Calculated properties

Cs4S7 [No. 1]; r2SCAN+rVV10; mass density: 3.38 g cm⁻³; energy relative to competing phases: 22 meV per atom; cohesive energy (E_coh): 3.16 eV/atom
MoNiB [No. 63]; r²SCAN; mass density: 8.83 g cm⁻³; energy relative to competing phases: 83 meV per atom; cohesive energy (E_coh): 5.83 eV/atom; total DOS at the Fermi energy: 0.55 per eV per atom
SnAs2O7 [No. 148]; r2SCAN+rVV10; mass density: 4.19 g cm⁻³; energy relative to competing phases: 28 meV per atom; cohesive energy (E_coh): 4.43 eV/atom
RaEuO2 [No. 166]; r²SCAN; mass density: 8.83 g cm⁻³; energy relative to competing phases: 57 meV per atom; cohesive energy (E_coh): 5.05 eV/atom; total DOS at the Fermi energy: 0.71 per eV per atom
Hf8N9 [No. 166]; r²SCAN; mass density: 12.71 g cm⁻³; energy relative to competing phases: 164 meV per atom; cohesive energy (E_coh): 7.27 eV/atom; total DOS at the Fermi energy: 0.11 per eV per atom
Co2PtCu [No. 166]; r²SCAN; mass density: 12.83 g cm⁻³; energy relative to competing phases: 14 meV per atom; cohesive energy (E_coh): 4.87 eV/atom; total DOS at the Fermi energy: 0.47 per eV per atom
NaSi3BO8 [P-1]; r²SCAN; mass density: 2.78 g cm⁻³; energy relative to competing phases: 0 meV per atom; cohesive energy (E_coh): 6.25 eV/atom [observed: density 2.78 g/cm³ (reedmergnerite, measured specific gravity)]
BaCl2·H2O [No. 62]; r²SCAN; mass density: 3.32 g cm⁻³; energy relative to competing phases: 1 meV per atom; cohesive energy (E_coh): 4.03 eV/atom [observed: density 3.28 g/cm³ (orthorhombic)]